Calculated properties

| Crystal | Space group | System | Method | Remark | Result |
|---|---|---|---|---|---|
| Y5S7(0 1 0) | C2/m, #12 | terminated by Y5S7 over Y5S7 | r²SCAN | - | tensile surface stress averaged over directions 0.7 N/m |
| nickel dioxide (NiO2) | P6_3mc, #186 | (0001) face, terminated by O over Ni, from the bulk band edges | r2SCAN+U+rVV10 | - | electron affinity 7.26 eV |
| SnKPS4 | P2_1/c, #14 | fluorine substitutional on sulfur, site 4e at 0.39 0.75 0.85 | r2SCAN with HSE06 band edges | - | transition level above valence band (+1/-1) 1.26 eV; transition level below conduction band (+1/-1) 1.30 eV |
| Hg0.733Pd0.267Se | F-43m | random alloy | r2SCAN+rVV10 | The cell didn't keep the structure that is given, since its atoms moved up to 1.4 Å from their sites and it was strained by 11%, so its values are those of a distorted form | volume 25.4 Å³/atom |
| MoTa12O33(1 0 -1) | C2, #5 | terminated by O over a half-occupied layer of Ta, a half-occupied layer of O, O (out of 3 O), a half-occupied layer of Ta, 2 O (out of 3 O), a half-occupied layer of O, a half-occupied layer of Ta and O, from the bulk band edges | r²SCAN | - | electron affinity 3.28 eV |
| RuSbS | P2_1/c, #14 | phosphorus substitutional on sulfur | r2SCAN with HSE06 band edges | - | unpaired electrons (charge 0) 1; unpaired electrons (charge -1) 0.00 |
| L21 GaPd2Sc | - | isolated Nb solute atom | r²SCAN | it replaces Sc | heat of solution at saturation 0.81 eV; change of volume -1.1 Å³ per solute atom |
| InBiBa4O8 | Cmmm, #65 | neutral oxygen vacancy defect, site 8o at 0.25 0 0.24, O-rich | r²SCAN | - | formation energy 2.55 eV |
| wurtzite GaN | P63mc | In on Ga's site next to interstitial Ga | r²SCAN | - | transition level above valence band (+3/+1) 1.43 eV |
| β-copper pyrovanadate(1 1 -1) | - | terminated by CuO3 over CuO, from the bulk band edges | HSE | - | ionization energy 8.01 eV |
| HfBa2O4 | I4/mmm, #139 | potassium substitutional on barium | r2SCAN with HSE06 band edges | - | zero phonon line (electron capture at charge 0) 4.04 eV; relaxation energy (electron capture at charge 0) 1.08 eV; mean phonon energy (electron capture at charge 0) 42 meV; lower bound on the Huang Rhys factor (electron capture at charge 0) 25.9; classical barrier to nonradiative capture (electron capture at charge 0) 2.03 eV; emission peak if radiative (electron capture at charge 0) 2.96 eV |
| bismuth oxyiodate (BiO(IO3)) | Pca2_1, #29 | fluorine substitutional on oxygen, site 4a at 0.24 0.0 0.74, in equilibrium with the phases into which the crystal would decompose | r2SCAN+rVV10 with HSE06 band edges | - | formation energy with Fermi level at valence band top (charge +1) -1.05 eV; formation energy with Fermi level at valence band top (charge 0) 2.48 eV; formation energy with Fermi level at valence band top (charge -1) 4.27 eV |
| CaGeN2 | I-42d | (100) surface, ending in N over half a plane of N and Ca2Ge2, from the bulk band edges | HSE | - | electron affinity 1.38 eV |
| UCuCsSe3(1 0 0) | Cmcm, #63 | terminated by UCuCsSe3 over UCuCsSe3 | r2SCAN+rVV10 | - | filled surface states above valence top 0.18 eV; empty surface states below conduction bottom 0.11 eV; tensile surface stress averaged over directions 0.1 N/m |
| NbTaLi2O6 | R3, #146 | hydrogen interstitial defect, in the growth that favours it most | r2SCAN with HSE06 band edges | - | formation energy with Fermi level at valence band top (charge +1) -2.56 eV; formation energy with Fermi level at valence band top (charge 0) 1.65 eV; formation energy with Fermi level at valence band top (charge -1) 6.30 eV |
| Ru3Ti2As2(01-12) | R3m, #160 | terminated by a half-occupied layer of Ru over 2 Ti, from the bulk band edges | r²SCAN | - | ionization energy 3.72 eV |